DFT results

LDA on r2SCAN+rVV10 geometries predicts that a vacuum-separated HfO2 (001) slab containing 6 cation planes and constructed from the non-centrosymmetric orthorhombic structure (space group Pca2_1) (polar axis c, 1×2 cell, with 2 × (OH⁻ added on the positive face and H⁺ added on the negative face), doped with 1 Ti for Hf per 52 Å² cell, dopants in the middle layers) (remark: not checked against measurements) has a solution energy (taking up rutile TiO2 and giving off monoclinic HfO2) of 0.232 eV per Ti.
PBEsol on r2SCAN+rVV10 geometries predicts that a vacuum-separated Hf0.5Zr0.5O2 (100) slab containing 6 cation planes and constructed from the non-centrosymmetric orthorhombic structure (space group Pca2_1) (polar axis c, Hf and Zr in alternate planes, 1×2 cell, bare, doped with 1 Ti for Hf per 51 Å² cell, dopants in the outermost cation layer at the face with the lower vacuum level before doping) (remark: not checked against measurements) has a solution energy (taking up rutile TiO2 and giving off monoclinic HfO2) of -0.805 eV per Ti and a change on doping in the vacuum-level step (face with the higher vacuum level before doping minus face with the lower vacuum level before doping) of -0.76 eV.
r2SCAN+rVV10 predicts that a vacuum-separated ZrO2 (001) slab containing 6 cation planes and constructed from the non-centrosymmetric orthorhombic structure (space group Pca2_1) (polar axis c, 1×2 cell, with 2 × (OH⁻ added on the positive face and H⁺ added on the negative face), doped with 1 Ti for Zr per 53 Å² cell, dopants in the middle layers) (remark: not checked against measurements) has a solution energy (taking up rutile TiO2 and giving off monoclinic ZrO2) of 0.282 eV per Ti.